First-principles data

single Mg atom on free-standing monolayer 1H-WSe2 with a V_WSe3 vacancy complex (one W and three neighbouring Se, cut from the upper face) (at the saddle point for penetration through the sheet) was studied in r2SCAN+rVV10, where its deformation energy of the sheet equals 1.18 eV.
Within r2SCAN+rVV10, single Pd atom on freestanding pristine monolayer 1T-SnS2 (at the saddle point for penetration through the sheet) is found to have a deformation energy of the sheet of 2.47 eV.